Computed values

[DFT (PBEsol)] 3-atom nickel cluster adsorbed on θ-TaN(0001) whose next N sites are all filled by NH, lowest flat-lying form (remark: an idealized termination): net Bader charge of the cluster = 1.10 e, sum of the Hirshfeld spin moments of the cluster atoms = 0.3 μB, cluster–support adhesion energy, E_adh (gas-phase cluster fixed in the adsorbed geometry as reference, positive for binding) = 5.97 eV